First-principles data

[SevenNet-0+D3(BJ) (machine-learned potential)] LiLu₂NbO₆ in R3: shear modulus (Hill average) = 47.36 GPa, Young's modulus (Hill average) = 113.9 GPa, elastic constant C11 = 186.0 GPa, elastic constant C12 = 80.75 GPa, elastic constant C13 = 24.02 GPa, elastic constant C33 = 60.12 GPa
[PET-OMAD-S (machine-learned potential)] CN₂Re₉ in P-62m: shear modulus (Hill average) = 200.0 GPa, Young's modulus (Hill average) = 511.3 GPa, highest zone-centre vibration of the computed cell = 667.4 cm⁻¹, energy of mixing from Re3N and Re3C in the P-6m2 structure = -11.03 meV/atom, Poisson's ratio (Hill average) = 0.278, longitudinal speed of sound in a polycrystal = 5.764 km/s
[PET-OMat-S (machine-learned potential)] NiZnGa in Imma: shear modulus (Hill average) = 51.86 GPa, Young's modulus (Hill average) = 133.4 GPa, Poisson's ratio (Hill average) = 0.287, longitudinal speed of sound in a polycrystal = 4.969 km/s, transverse speed of sound in a polycrystal = 2.718 km/s, elastic Debye temperature = 363.6 K
[PET-OMAD-S (machine-learned potential)] GeNbTi in P-62m: shear modulus (Hill average) = 71.33 GPa, Young's modulus (Hill average) = 185.1 GPa, elastic constant C11 = 255.1 GPa, elastic constant C12 = 102.6 GPa, elastic constant C13 = 114.6 GPa, elastic constant C33 = 203.3 GPa
[MACE-MPA-0 (machine-learned potential)] MgPb₂Se₄Sn in P2/m: shear modulus (Hill average) = 20.35 GPa, Young's modulus (Hill average) = 53.59 GPa, highest zone-centre vibration of the computed cell = 173.0 cm⁻¹, Poisson's ratio (Hill average) = 0.316, longitudinal speed of sound in a polycrystal = 3.381 km/s, transverse speed of sound in a polycrystal = 1.752 km/s
[DFT (PBEsol)] Mg2HgZn3O6 in P3m1: shear modulus (Hill average) = 33.61 GPa, Young's modulus (Hill average) = 92.51 GPa, elastic constant C11 = 177.9 GPa, elastic constant C12 = 99.40 GPa, elastic constant C13 = 85.98 GPa, elastic constant C33 = 226.1 GPa
[DFT (PBEsol)] Ba₃HfO₉TiZr in P3m1: shear modulus (Hill average) = 104.5 GPa, Young's modulus (Hill average) = 260.3 GPa, highest zone-centre vibration of the computed cell = 787.1 cm⁻¹, Poisson's ratio (Hill average) = 0.245, longitudinal speed of sound in a polycrystal = 6.641 km/s, transverse speed of sound in a polycrystal = 3.860 km/s
[MACE-MPA-0 (machine-learned potential)] ZnZr₅ in P4/mmm: shear modulus (Hill average) = 25.38 GPa, Young's modulus (Hill average) = 69.66 GPa, elastic constant C11 = 128.2 GPa, elastic constant C12 = 55.20 GPa, elastic constant C13 = 88.06 GPa, elastic constant C33 = 100.5 GPa
[PET-OMat-S (machine-learned potential)] Y2Cu2In in Immm: shear modulus (Hill average) = 30.48 GPa, Young's modulus (Hill average) = 80.14 GPa, Poisson's ratio (Hill average) = 0.315, longitudinal speed of sound in a polycrystal = 4.149 km/s, transverse speed of sound in a polycrystal = 2.158 km/s, elastic Debye temperature = 259.4 K
[DFT (PBEsol)] ordered HgS₀.₂Se₀.₄Te₀.₄ in R3m: shear modulus (Hill average) = 13.57 GPa, Young's modulus (Hill average) = 37.16 GPa, elastic constant C11 = 69.82 GPa, elastic constant C12 = 37.75 GPa, elastic constant C13 = 33.45 GPa, elastic constant C33 = 78.28 GPa
[DFT (PBEsol)] Cs₆OS₂ in P-3m1: shear modulus (Hill average) = 6.84 GPa, Young's modulus (Hill average) = 18.29 GPa, elastic constant C11 = 31.62 GPa, elastic constant C12 = 10.90 GPa, elastic constant C13 = 13.98 GPa
[DFT (PBEsol)] In6PAs4Sb in P3m1: shear modulus (Hill average) = 24.55 GPa, Young's modulus (Hill average) = 63.98 GPa, elastic constant C11 = 88.29 GPa, elastic constant C12 = 41.18 GPa, elastic constant C13 = 30.31 GPa, elastic constant C33 = 106.7 GPa